Computed values

Crystal  Space group  Method  Result
WCo7  Fm-3m  DFT (r2SCAN)  atomic volume 11.1 Å³ per atom
HoGa3  R-3m  DFT (r2SCAN)  distance between nearest gallium atoms 2.65 angstrom; nearest-neighbour Ho–Ga distance 2.93 angstrom
CsCrMoF6  C2/c  r2SCAN+U  occupation n_5p per Cs atom 6.0; band center ε_5p − E_VBM of occupied Cs states -8.36 eV; occupation n_3d per Cr atom 4.3; band center ε_3d − E_VBM of occupied Cr states -1.63 eV; occupation n_4d per Mo atom 3.8; band center ε_4d − E_VBM of occupied Mo states -4.03 eV
InNb6Te3Se5  P-6  DFT (r2SCAN)  unscreened plasma frequency 1.93 eV; rms band velocity at the Fermi level 3.41 ×10⁵ m/s; ρ·λ 48.2 ×10⁻¹⁶ Ω m²; minimum plasma frequency 0.60 eV; ω_p,max 3.23 eV; resistivity–mean free path product along the best axis 17.8 ×10⁻¹⁶ Ω m²
RbSrHgBi  F-43m  r2SCAN+rVV10 shifted to the HSE06 gap  absorption coefficient at 589 nm from direct transitions 100 per μm; maximum theoretical PV efficiency for a 0.5-micrometer-thick absorber (direct absorption only) 29.9 %
CaTi2O5  Cmcm  DFT (r2SCAN)  splitting of the top two valence bands 0.37 eV
LaRh5Ge2  Immm  DFT (r2SCAN)  Bader partial charge averaged over La sites 1.61 e; Bader partial charge averaged over Rh sites -0.45 e; Bader partial charge averaged over Ge sites 0.31 e
Y4PtAsSe2  P2/m  DFT (r2SCAN)  real permittivity ε′ at 633 nm 5.4; dielectric loss factor ε″ at 633 nm wavelength 2.8